Computed values

formula; space group; theory; Hill-averaged shear modulus GH [GPa]; VRH Young's modulus [GPa]; elastic modulus C11 [GPa]; elastic modulus C12 [GPa]; elastic modulus C13 [GPa]; elastic modulus C33 [GPa]
WP; I41md; PET-OMat-S (machine-learned potential); 108.2; 280.3; 380.4; 177.9; 156.0; 323.9